Simulation summary

BiRuO3 (Cc, monoclinic); r2SCAN; mass per unit volume: 9.63 g cm⁻³; energy relative to competing phases: 132 meV atom⁻¹; atomization energy per atom: 4.47 eV per atom; DOS at the Fermi level: 0.17 per eV per atom
Y2NbS5 (P1); r2SCAN+rVV10; formation energy from the elements: -1.93 eV per atom
Ti2AuZnSb3 (Cm, monoclinic); r2SCAN; volume: 20.4 Å3/atom
Li2AgBi (100) (Pnma, orthorhombic); r2SCAN+D4; E_surf: 0.56 J/m^2